According to transition-state theory on r2SCAN+rVV10 (no better than guessing on published processes), the initial uptake of MoCl5 after the inhibitor bis(dimethylamino)dimethylsilane (100 Pa; a layer with a one-molecule gap in each cell wherever it stays) on bare Pt(111) versus amorphous SiO2 with 4.1 OH per nm² (precursor at 10 Pa) (remark: this method missed its lab check on sticking probabilities; first steps on ideal surfaces, not a film's selectivity; one patch of a glass that a learned potential made; the slab has a lower form; this approach missed its lab check on selectivity; uptake on Pt(111) may be too high) has a base-10 logarithm of the uptake rate on Pt(111) relative to SiO₂ at 250 °C of 4.9.